Calculations on alpha-sodium aluminium hydride with PBEsol yield a computed E_gap of 4.36 eV.